Computed values

| formula | space group | method | remark | E_mix (ref. LiOsO3 and LiNbO3, both R-3c) [meV per atom] |
|---|---|---|---|---|
| Li2 Nb1 O6 Os1 | R-3 | SevenNet-0 (machine-learned potential) | doubtful: the cell and its end members may not have kept one structure | -8.928 |